Simulation summary

1. CoPt3Si8 (Cmmm): PET-OMat-S (machine-learned potential) (remark: without LO-TO splitting) ω_max(Γ) 392 cm⁻¹
2. Ge5SSe2Te2 (R3m): DFT (r2SCAN) (remark: doubtful: it relaxed to a cell whose proportions differ from the given one's by over 8%) directional harmonic mean hole mass ⟨1/m_h*⟩⁻¹ 0.570 mₑ, G_VRH 21.59 GPa, Young's modulus (Voigt–Reuss–Hill average) 53.00 GPa, C11 94.32 GPa, C12 28.23 GPa
3. NaGaI4 (I-4): DFT-PBEsol volume per atom 44 Å³ per atom
4. RbCd4P2Sb (R-3m), lattice fixed to that of RbCd4P2As: MACE-MPA-0 (machine-learned potential) lowest Γ-point phonon frequency excluding acoustic modes (imaginary reported as negative) 37.13 cm⁻¹
5. Pd2Au8InSn (P-1): SevenNet-l3i5 (machine-learned potential) G_VRH 11.57 GPa, Young's modulus (Voigt–Reuss–Hill average) 33.62 GPa, frequency of the highest optical mode at Γ in the computed cell 129.6 cm⁻¹, E_mix (ref. PdAu4In and PdAu4Sn, both C2/m) -0.944 meV/atom, VRH Poisson's ratio 0.453, longitudinal acoustic velocity (polycrystalline average) 2.961 km s⁻¹
6. Hf3TiPd2 (P4mm), (001)-plane biaxial strain: -2.4%, cell clamped out of plane: MACE-MPA-0 (machine-learned potential) E_strain 20.36 meV/atom, mean biaxial stress (tension positive) -7.615 GPa
7. CoPdAg2In (P3m1), (0001)-plane biaxial strain: +2.4%, cell clamped out of plane: DFT-PBEsol N(E) within ~0.2 eV of E_F 1.081 states/eV per atom, spin polarization near the Fermi level -64.87 %, maximum site-projected spin moment 1.900 Bohr magnetons, E_strain 15.16 meV/atom, mean biaxial stress (tension positive) 5.433 GPa
8. LaLu2F3At6 (Cm): BEEF-vdW directional harmonic mean hole mass ⟨1/m_h*⟩⁻¹ 0.503 mₑ
9. VZn3 (P63/mmc): SCAN+rVV10 (remark: doubtful) spin polarization near the Fermi level -2.57 %
10. CsAuF6 (R-3m), +1% biaxial strain parallel to (0001): DFT (r2SCAN) E_strain 0.440 meV/atom, mean biaxial stress (tension positive) 0.366 GPa
11. ZrRu2Si (Fm-3m), -3% uniaxial strain along [001]: evGW0@r2SCAN theoretical VBM–CBM gap 0.4 eV
12. SrGeTe2 (R-3m): DFT-PBEsol electron band mass 0.18 mₑ
13. β-MgAgSb (P4/nmm), +2.25% biaxial strain in the (100) plane, other dimensions held: DFT (r2SCAN) lowest Γ-point phonon frequency excluding acoustic modes (imaginary reported as negative) 29.19 cm⁻¹
14. Mg3Hg2O5 (I4/mmm): DFT (LDA) N(E) within ~0.2 eV of E_F 0.089 states/eV per atom
15. Zn4As2IBr (I-4), -1.6% biaxial strain parallel to (100): DFT-PBEsol E_strain 2.081 meV/atom, mean biaxial stress (tension positive) -0.831 GPa
16. Mg3Cu2In (P4/mmm): DFT-PBEsol ρλ along the c-axis 10.25 10⁻¹⁶ Ω m²
17. KTlS3 (Cmc21), +1.12% shear strain between [001] and [010]: DFT (r2SCAN) (remark: doubtful) one-third of the trace of the high-frequency dielectric tensor 5.896, directionally averaged long-wavelength refractive index 2.428
18. Na2Au2Ba2Te3Se (P1): DFT (r2SCAN) average distance from Te to the nearest atom 2.589 Å
19. BaSrZn2SiGe (P3m1): PET-MAD-S 1.6 (machine-learned potential) G_VRH 38.36 GPa, Young's modulus (Voigt–Reuss–Hill average) 91.73 GPa, C11 114.0 GPa, C12 19.08 GPa, C13 27.99 GPa, C33 78.15 GPa
20. Ra2AuInO4 (P4/mmm): B3PW91 theoretical direct gap E_g,dir 3.213 eV
21. CsNaK2I4 (P2/m): HISS theoretical VBM–CBM gap 4.9 eV
22. Y2ZrO3 (I4/mmm), lattice fixed to that of Y2ZrN3: WC (remark: doubtful) N(E) within ~0.2 eV of E_F 0.352 states/eV per atom
23. Ca4Pd (Pm-3m): PET-OMat-S (machine-learned potential) compression modulus 25 GPa
24. Sc2Mn3Fe (R-3m): hybrid DFT (HSE06) net spin moment 2.1 μB per atom
25. half-Heusler LuNiSb (F-43m), external pressure of 2 GPa: hybrid DFT (HSE06) theoretical direct gap E_g,dir 1.607 eV
26. Zr2MoAu (Fm-3m): DFT (LDA) formation energy from the elements -0.3 eV per atom
27. Ruddlesden-Popper Ba2SnO4, ε_[110] = +1%, uniaxial: AM05 one-third of the trace of the high-frequency dielectric tensor 4.267, directionally averaged long-wavelength refractive index 2.066
28. Zn2Ga3InO8 (R-3m): DFT (LDA) (remark: doubtful) directional harmonic mean hole mass ⟨1/m_h*⟩⁻¹ 2.513 mₑ
29. BeS (P42/mnm), uniaxial ε_[001] = +1%, ε_⊥ = 0: SevenNet-l3i5 (machine-learned potential) E_strain 0.846 meV/atom, uniaxial stress σ (positive in tension) 1.779 GPa
30. RuAl (P42/mmc): TPSS N(E) within ~0.2 eV of E_F 1.079 states/eV per atom
31. Hg2Zn3Se4Te (R3m), +0.5% biaxial strain parallel to (0001): SevenNet-l3i5+D3(BJ) (machine-learned potential) volume per atom 27 Å³ per atom
32. SrScPt2Ga4 (Amm2): OFR2 N(E) within ~0.2 eV of E_F 0.494 states/eV per atom